Simulation summary

Within r2SCAN+rVV10//rev-vdW-DF2, SiH3Cl(ads) → SiH2Cl(ads) + H(ads) over EtCp-precovered (1.9 per nm²) Co/Si-terminated CoSi(100) (in-plane cell area 1.56 nm²) (remark: the same calculation in rev-vdW-DF2 missed its lab check on clean surfaces' barriers; the slab's lower magnetic state isn't used) is found to have a reverse activation barrier from the separately adsorbed products of 0.65 eV and an energy of the transition state relative to the gas-phase reactant of -1.29 eV. Within r2SCAN molecular dynamics, a PKA on the W sublattice of WS2 (tungsten sulfide) (2H stacking, CN = 6 (S), 150-atom cell, 0 K, cell parameters from r2SCAN+rVV10, launched in the [1 -0.71 -0.29 -0.73] direction, 24° off the nearest bond, miss distance 1.0 Å from the S atom 2.2 Å in front, one MD trajectory, 18.8 eV PKA) is found to have a number of vacant S sites left of 0.00, a number of vacant W sites left of 1, a number of atoms left out of place (interstitial, shifted or on another element's site) of 2, a number of atoms that took a like atom's site of 0.00 and a final distance of the struck atom from its site of 3.0 Å. Within LC-ωPBE-D3(BJ)/SMD//B3LYP-D4, Si–Ge bond scission in aqueous SiH(GeH3)2-GeH3, a molecular model of SiGe, by H2O with the aid of NH3 (3 more waters included explicitly, 1 mol dm⁻³ etchant, proceeds directly with no adduct) (remark: this method missed its lab check) is found to have a Gibbs energy of the reactant complex relative to the separated reactants (25 °C) of 27.2 kJ/mol, a Gibbs energy of the first transition state relative to the separated reactants (Si-O forms, Si-Ge breaks and H transfer, 25 °C) of 83.2 kJ/mol, a Gibbs energy of the intermediate relative to the separated reactants (with the bond broken and a new group on the center, 25 °C) of 73.3 kJ/mol, a Gibbs energy of the second transition state relative to the separated reactants (H transfer, 25 °C) of 78.7 kJ/mol and a Gibbs energy of the product complex relative to the separated reactants (25 °C) of -18.8 kJ/mol. The band of the Si-O stretch of O bonded to Hf and Si (mixed with the Hf-O stretch of O bonded to Hf and Si; one mode per cell) at the reacting site after the step O-H* + HfCl4 → O-HfCl3* + HCl on α-quartz SiO2(0001) with 9.7 geminal silanols per nm² (1.4 nm² cell) was studied in DFT-PBEsol (remark: such values missed their lab check in r2SCAN+rVV10; the product may have lower forms), where its harmonic wavenumber equals 1025 cm-1. A Mg(Al) center in Al8SbAs7 (No. 216) (ordered-alloy host, Wyckoff position 16e, coordinated by 3 As and 1 Sb (mean bond length 2.49 Å)) was studied in DFT (r2SCAN), where its distance from the Mg atom to its nearest neighbour, As (charge 0) equals 2.52 Å and its displacement of the Mg atom from the lattice site (charge 0) equals 0.14 Å. gaseous HCOOMe (name: methyl formate) was studied in binary-encounter-Bethe (BEB) theory on G0W0 levels//ωB97X-D3(BJ) (remark: this method missed its lab check), where its peak total electron-impact ionization cross section equals 8.03 Å². An ordered monolayer of the amine C18H39N (R-NH2 → RNH2*, R = octadecyl) on bare β-Ga2O3(010) (packing density 4.37 molecules/nm², 3 per supercell) was studied in optB88-vdW on rev-vdW-DF2 geometries (remark: this kind of calculation missed its lab check; such changes were mostly too negative; includes a rearrangement of the surface), where its change in work function on coating (the step in the vacuum level, with no band bending) equals -2.48 eV. Vanadium at the La position in A-La2O3 (charge +1, spin 1/2, about Cs symmetry, nucleus: O with 1 V at 1.77 Å and 3 La at 2.61 to 2.72 Å, 1.77 Å from the atom with the most spin, mean of 2 alike) was studied in r2SCAN on HSE06 geometries, where its quadrupole coupling eQVzz/h of ¹⁷O equals 0.85 MHz and its net spin on the atom (in its Voronoi cell) equals -0.020 electrons. Within HSE06-D3(BJ)//r2SCAN+rVV10, a neutral N atom on Si's site in H-covered Si(001)-2×1, strained by +3.0% in its plane (2.51 nm² cell) (remark: r2SCAN+rVV10 missed its lab check) is found to have a segregation energy from the ninth atomic layer to the top atomic layer, with that site's H gone to the gas as ½ H2 (negative if favourable) of -1.24 eV. Within rev-vdW-DF2, an ordered monolayer of the thiol C4H10S (R-SH → RS* + ½ H2, R = butyl) on uncoated ZrN(100) substrate (packing density 3.82 molecules/nm², 2 per supercell) is found to have a number of gauche bonds in the tails of 0 per cell, a mean number of bonds to the surface of 2 per molecule and a mean bond length from the molecule's S to the surface's Zr of 2.74 Å. Within rev-vdW-DF2, an isolated S adatom on the bare RuAl(110) surface (remark: not checked against measurements) is found to have an adsorption energy from the free atom (negative if bound) of -5.375 eV. Within PBEsol + Landauer transport, the Ru-doped Σ3 (112)[1-10] symmetric tilt grain boundary of fcc Rh (substitutional at Rh site, 5.65 solute atoms/nm²) (remark: the same calculation in r2SCAN missed its lab check on pure metals' clean boundaries; the solute hardly binds there; the solute's site lies off the boundary plane; may not be converged) is found to have a specific resistance added to the clean boundary's of 0.059 fΩ m², a specific resistance of 0.444 fΩ m², a mean electron reflection probability of 50.5 % and a Landauer conductance per area of 1.138 ×10¹⁵ S/m².